First-principles data

[r2SCAN meta-GGA] Fe2Pd8In in C2/m: V/N = 15.0 Å^3/atom
[r2SCAN meta-GGA] Ce2AgP2N in C2/m: Ag-site Vzz = 19.5 ×10²¹ V/m², (Vxx − Vyy)/Vzz at the Ag site = 0.31, N-site Vzz = 0.47 ×10²¹ V/m², (Vxx − Vyy)/Vzz at the N site = 0.23, magnitude of the N quadrupole coupling constant = 0.234 MHz, highest pure quadrupole resonance frequency of nitrogen = 0.189 MHz
[r2SCAN meta-GGA] V6Cr5Fe in Immm: enthalpy of formation = -0.02 eV/atom
[r2SCAN meta-GGA] SrMnHf2N4 in Cmcm: magnetic moment = 0.00 μB/atom
[r2SCAN+rVV10] Sr2Pd3Bi4 in I4/mmm: computed band gap = 0.00 eV
[r2SCAN meta-GGA] SrIr3Zn2 in P6/mmm: unscreened plasma frequency = 3.85 eV, vF,rms = 3.34 ×10⁵ m/s, λ × ρ0 = 13.4 ×10⁻¹⁶ Ω m², lowest plasma frequency ωp = 3.76 eV, highest plasma frequency ωp in any direction = 4.04 eV, product of resistivity and electron mean free path along the most favourable axis = 12.9 ×10⁻¹⁶ Ω m²
[r2SCAN meta-GGA] Ac2MgZrO6 in P21/c: V/N = 13.8 Å^3/atom
[r2SCAN meta-GGA] BaSr3Si2 in Pmc21: Bader partial charge averaged over Ba sites = 1.12 e, Bader partial charge averaged over Sr sites = 1.26 e, Bader partial charge averaged over Si sites = -2.45 e